{"compound": "ZnInGaO4", "space_group": "R3m", "system": "Ge on Zn's site", "method": "HSE", "Ge–O nearest-neighbour bond length for charge +2 [Å]": 1.78, "Ge displacement from the ideal lattice site, charge state +2 [Å]": 0.01}
{"compound": "H-passivated Si(111) with a single H on every outermost Si atom", "system": "reaction Si-H* + BCl3 → Si-BCl2* + HCl (ligand exchange on a hydrogen-ended surface), periodic cell with a 1.15 nm² cross section", "method": "transition-state theory on rev-vdW-DF2//r2SCAN+rVV10", "remark": "not checked against measurements", "decadic logarithm of the unimolecular rate constant (s⁻¹) for reaction of the adsorbed complex at 300 °C": -0.1, "decadic logarithm of the unimolecular rate constant (s⁻¹) for reaction of the adsorbed complex at 400 °C": 1.7}
{"compound": "cubic GaAs", "system": "selenium-on-arsenic substitution (SeAs), q = +1, without phonon-carrier scattering", "method": "r2SCAN + T-matrix and Boltzmann transport", "remark": "this method missed its lab check on dopants that give free carriers; the defect's scattering is probably a little low", "defect concentration at which κ_latt(300 K) is 10% below its defect-free value [cm^-3]": 9.9e+19}
{"compound": "surface reaction cyclo[C(CC)CHCH(O)CHCHCH](ads) → cyclo[C(CC)CCH(O)CHCHCH](ads) + H(ads) on Mo(111)", "method": "RPBE//rev-vdW-DF2", "activation energy (Ea) relative to the adsorbed reactant state [eV]": 0.69}
{"compound": "gaseous GeMe2(iPr)", "system": "name: isopropyldimethylgermanium", "method": "ωB97M-V//ωB97X-D3(BJ)", "Ge 4p character of the orbital vacated on vertical ionization [%]": 65, "C 2p character of the orbital vacated on vertical ionization [%]": 13, "Ge 4s character of the orbital vacated on vertical ionization [%]": 10, "H 1s character of the orbital vacated on vertical ionization [%]": 8, "r_rms (ionized orbital, vertical ionization) [Å]": 1.8}
{"compound": "OH* on O-precovered Ir(111), 5.8 O nm⁻²", "system": "simulation cell of 1.03 nm² in the surface plane", "method": "rev-vdW-DF2", "minimum bond length from adsorbed-species oxygen to surface iridium [Å]": 1.96, "length of the O–H bond in the adsorbed state [Å]": 0.98}
{"compound": "a 6-atom Ag cluster on monolayer WS2", "system": "unreacted with the surface", "method": "RPA@PBEsol//r2SCAN+rVV10", "remark": "the flat form isn't level; not checked against measurements; its convergence wasn't tested", "energy of the heaped or upright form less the flat-lying form [eV]": -0.15}
{"compound": "LaRu4Sb12", "space_group": "Im-3", "system": "r2SCAN structure", "method": "LAK + Boltzmann transport with a constant relaxation time", "remark": "the same calculation in r2SCAN missed its lab check on Hall coefficients for a constant mean free path", "low-field Hall coefficient R0 at T = 295 K [×10⁻¹⁰ m³/C]": 22.1}
{"compound": "gaseous hexane", "system": "C atom (bonded to 2 H and 2 C; the lower in binding energy of 2 such; one of 2 alike), free molecule", "method": "r2SCAN on r2SCAN+rVV10 geometries", "Q_Bader of C (ground state) [e]": 0.07, "q_Bader(C) with the core hole (hole charge included) [e]": -1.10}
{"compound": "CF2O* dissociation to CFO* + F* at the (111) surface of rhodium", "method": "RPBE//rev-vdW-DF2", "remark": "no saddle was found on the path", "barrier along the proposed path, relative to the gas-phase reactant [eV]": 0.38}
{"compound": "Ru (0001), bare", "system": "reaction Mo(NtBu)2(NMe2)2 → Mo(NtBu)2(NMe2)* + NMe2* (Mo(NtBu)2(NMe2)2 = bis(tert-butylimido)bis(dimethylamido)molybdenum), lateral cell area: 1.57 nm²", "method": "r2SCAN+rVV10", "remark": "not checked against measurements", "reaction energy with the products still adsorbed, referenced to the separated reactants [eV]": -4.79}
{"compound": "Nb substituting for one Ni atom at a depth of 4.0 Å in Ni/Si-terminated NiSi(111)", "system": "b < a < c setting", "method": "rev-vdW-DF2", "remark": "this method missed its lab check on pure metals", "ΔE for host + Nb(s) → host with Nb replacing one Ni + Ni(s, ferromagnetic) [eV]": 1.65}
{"compound": "Ti(OMe)4 adsorbed on bare Ge(100), with buckled dimers (p(2×2))", "system": "coverage 0.78 × 10¹⁴ cm⁻², molecular state", "method": "r2SCAN+rVV10", "min. d(Ti–Ge), adsorbate Ti to surface Ge [Å]": 2.84, "min. d(O–Ge), adsorbate O to surface Ge [Å]": 2.02, "maximum adsorption-induced Ti–O bond length change [Å]": 0.218, "maximum adsorption-induced C–O bond length change [Å]": 0.035}
{"compound": "aqueous cleavage of the Si-O bond of SiF3-OSi(CH3)3 (a cluster model of a silylated oxide or low-k film) by F⁻", "system": "3 additional explicit water molecules, 1 M etchant, associative mechanism", "method": "ωB97M-V/SMD//B3LYP-D4", "remark": "this method missed its lab check; the change with temperature is unreliable", "Gibbs free energy of activation ΔG‡ at 80 °C for the greatest climb from the reactants or any previously reached minimum [kJ mol⁻¹]": 50.3, "log10 k (Eyring, per bond, k in s⁻¹, 80 °C, 1 M etchant)": 5.4}
{"compound": "gas-phase reaction InCl(NMe2)2 → In(NMe2)2 + Cl", "method": "a collision-limit estimate on ωB97M(2)//PBE0-D3(BJ)", "remark": "not checked against measurements; a structure keeps a stray imaginary mode", "log10 of the upper limit to the high-pressure-limit rate constant (s⁻¹) at 200 °C": -26.8, "log10 of the upper limit to the high-pressure-limit rate constant (s⁻¹) at 300 °C": -19.1, "log10 of the upper limit to the high-pressure-limit rate constant (s⁻¹) at 400 °C": -13.7}
{"compound": "pristine NiAl(110)", "system": "surface Al atom (bonded to 6 Ni and 2 Al, and to O of the adsorbate; 0.2 Å above the adsorbate-free surface's top heavy atom) beside intact adsorbed MeOH, adsorbed at a surface density of 1.08 × 10¹⁴ per cm²", "method": "PBEsol ΔSCF on r2SCAN+rVV10 geometries", "remark": "its lab check passed, but had no case like this; its calibration, in a metal, may not carry over", "binding energy Eb of the aluminum 2p3/2 level with respect to the Fermi energy after calibration to one experimental line [eV]": 72.86}
{"compound": "β-ZrF4(100)", "system": "reaction Zr(acac)3* + F* + Sn(acac)2(g) → Zr(acac)4* + SnF(acac)(g) at a top Zr atom (originally bonded to 6 F), 1.54 nm² cell", "method": "HSE06-D3(BJ)//r2SCAN+rVV10", "remark": "not checked against measurements; a state may be metastable; crowded by its periodic images", "reaction energy of the ligand's uptake [eV]": 0.62}
{"compound": "amorphous 2:1:1 indium-gallium-zinc oxide", "system": "O atom (neighbours Zn at 1.96 Å (which has 4 O), In at 2.09 Å (6 O), In at 2.10 Å (6 O)), defect-free, melt-quenched sample 2, broadened by 1 eV, energy scale aligned to the experimental peak of ZnO", "method": "r2SCAN with a full core hole", "remark": "not checked against measurements; a learned potential made the glass", "oxygen K-edge photoabsorption cross section at peak 1 of 2 [Mb]": 1.01, "X-ray absorption cross-section σ at the 2nd of 2 O K-edge peaks [Mb]": 0.98}
{"compound": "gas-phase reaction Mo(NtBu)2(OH)2 → Mo(NtBu)2(OH) + OH", "method": "a collision-limit estimate on PBE0-D3(BJ)", "remark": "not checked against measurements", "log10 of the upper limit to the high-pressure-limit rate constant (s⁻¹) at 200 °C": -27.3, "log10 of the upper limit to the high-pressure-limit rate constant (s⁻¹) at 300 °C": -19.2, "log10 of the upper limit to the high-pressure-limit rate constant (s⁻¹) at 400 °C": -13.6}
{"compound": "interstitial H near the a-HfO2/a-SiO2 interface", "system": "host a-SiO2, depth from interface 1: 0.8 Å, bonded neighbors: 1 O at q = +1, 1 Hf at q = -1", "method": "TASK", "remark": "one site in one model; shallow levels aren't counted; includes a wider rearrangement of the stack", "equilibrium trap charge state with EF at Ev of a-HfO2 [e]": 1, "q(EF = E_CBM), a-HfO2 [e]": -1}
{"compound": "substitutional Cl at the Al site of the Σ5 (310)[001] symmetric tilt grain boundary in CsCl-type RuAl", "system": "substitutional at an Al site 2.5 Å from the GB plane, one solute per 0.84 nm²", "method": "r²SCAN", "remark": "not checked against measurements", "E_seg vs. substitutional solute in bulk RuAl (E_seg < 0: segregation favored) [eV]": -0.70}
{"compound": "alpha-quartz SiO2", "space_group": "P3221", "system": "Sb on Si's site, charge 0, spin 1/2, about C1 symmetry, nucleus: Sb with 4 O at 1.90 to 1.99 Å, part of the defect and with the most spin", "method": "DD-PBE0 on HSE06 geometries", "¹²¹Sb nuclear quadrupole coupling constant [MHz]": -225, "atomic spin population (Voronoi partitioning) [electrons]": 0.391}
{"compound": "atomic F adsorbed on bare amorphous Al2O3", "system": "coverage 0.90 per nm²", "method": "RPBE-D3//r2SCAN+rVV10", "remark": "not checked against measurements; one small patch, and a learned potential made the glass; a bond of the surface opens", "Ead (negative values indicate attraction to the surface) [eV]": -3.03, "Ead referenced to 0.5 F2 [eV]": -2.05}
{"compound": "HfSi2", "space_group": "Cmcm, no. 63", "method": "RPBE + defect scattering theory", "remark": "not checked against measurements", "vacancy resistivity per at.% of Si in excess of stoichiometry, dilute limit, for vacant Hf sites [micro-ohm cm]": 51.1}